Simulation summary

Formula  Symmetry  Case  Method  Remark  Result
HfPt4Se10  P-3m1  neutral Pt vacancy (site 1 of 2), 45-atom cell, from the pure elements  PET-MAD-S 1.6 (machine-learned potential)  doubtful: it includes the strain energy of another functional's geometry  formation energy 3.68 eV
Sr6AgIn  #12  neutral vacant Sr site (13-fold site), 32-atom host supercell, chemical potentials taken from the elemental phases  r2SCAN  -  formation energy 1.64 eV
LaAgSeTe  #166  (11-20) facet, 9.5 Å thick film  PBEsol  -  electron affinity 3.02 eV
LaPrMo4Si4C2  I4/mmm  -  PET-OMat-S (machine-learned potential)  -  shear modulus (Hill average) 93.36 GPa; Young's modulus (Hill average) 235.0 GPa; highest zone-centre vibration of the computed cell 668.6 cm⁻¹; energy of mixing from LaMo2Si2C and PrMo2Si2C in the P4/mmm structure -0.242 meV/atom; Poisson's ratio (Hill average) 0.259; longitudinal speed of sound in a polycrystal 6.508 km/s
Hf5ZrTi2N4  #1  F-for-N substitution (next to 3 Hf, 2 Ti and 1 Zr), site fraction 1/12  r2SCAN+D3(BJ)  -  substitution energy 0.66 eV
Cs2AuH5  #107  -  SevenNet-l3i5 (machine-learned potential)  -  volume 23.0 Å³ per atom
In2Al4N5As  #156  Cd-for-In substitution (site 1 of 2), site fraction 1/6  PBEsol  -  substitution energy 0.38 eV
CaMgCu  #129  (100) facet, 16.9 Å thick film  HSE06  -  work function 3.02 eV